DFT results

formula; symmetry; theory; result
Ba3CoSb2O9; P63/mmc; r2SCAN+U; "main component V_zz of the EFG tensor at Co 8.43 ×10²¹ V/m²; asymmetry parameter η of the Co EFG tensor 0.00; Co quadrupolar coupling constant C_Q (absolute value) 85.6 MHz; highest zero-field quadrupole resonance frequency of the Co nuclei 18.3 MHz; main component V_zz of the EFG tensor at Sb 1.60 ×10²¹ V/m²; asymmetry parameter η of the Sb EFG tensor 0.07"
LaCo4B; P6/mmm; r2SCAN; "volume dependence of the magnetic moment, ∂ln m/∂ln V 2.45; inverse volume compressibility 127 GPa"
TlAg2CdCl8; P2/m; r2SCAN+rVV10; "Tl 6s electron count per atom (filled states) 1.1; occupied Tl 6s band center relative to the valence band maximum -6.70 eV; Tl 6p electron count per atom (filled states) 1.3; Ag 4d electron count per atom (filled states) 9.7; occupied Ag 4d band center relative to the valence band maximum -2.58 eV; Cd 4d electron count per atom (filled states) 10"
ScNi2Zn; I4/mmm; r2SCAN; "Ni–Zn nearest-neighbor distance 2.59 Å; Sc–Ni nearest-neighbor distance 2.59 Å"